Computed values

compound, case, method, remark, mean length of the stretching bonds [Å]
α-cristobalite SiO2(101) surface with 4.9 single silanol groups per nm², "band of the O-H stretch of OH bonded to Si (one mode per cell) at the reacting site before the step O-SiMe3* + SiH2(NEt2)2 → O-SiH2(NEt2)* + SiMe3(NEt2) (earlier: SiMe3(NMe2) binds at O-H and loses NMe2 as HNMe2), 1.6 nm² surface cell", rev-vdW-DF2, -, 0.974
"a-Si3N4 surface model with NH2 and NH terminations (areal densities of 4.3 and 4.3 nm⁻², respectively)", "band of the C-H stretch of CH3 bonded to N (the 3rd highest in wavenumber of 3 such; one mode per cell) at the reacting site after the step N-H* + Hf(NMe2)4 → N-Hf(NMe2)3* + HNMe2, 1.2 nm² surface cell", PBEsol, "one small patch, and a learned potential made the glass; the product may have lower forms", 1.113
otherwise H-passivated (110) surface of Si, "band of the Ge-H stretch of GeH bonded to Ge and two Si (one mode per cell) at the reacting site before the step Br* + H* → HBr(g) (at two bonded surface atoms (Ge-Br and Ge-H)), 1.3 nm² surface cell", PBEsol, -, 1.546
amorphous InGaZnO4 surface model (OH coverage = 6.9 nm⁻²), "band of the O-H stretch of OH bonded to Ga and In (one mode per cell) at the reacting site after the step O-H* + O-SiH2(NHtBu)* → (O)2SiH2* + tBuNH2 (earlier: SiH2(NHtBu)2 binds at O-H and loses NHtBu as tBuNH2), 1.2 nm² surface cell", PBEsol, "one small patch, and a learned potential made the glass; the product may have lower forms", 0.975
bare ruthenium (0001) substrate, "band of the C-O stretch of CO bonded to W (the higher in wavenumber of 2 such; one mode per cell) at the reacting site before the step W(CO)5* → W(CO)4* + CO* (earlier: W(CO)6 dissociates at its bond to CO), 1.0 nm² surface cell", PBEsol, -, 1.152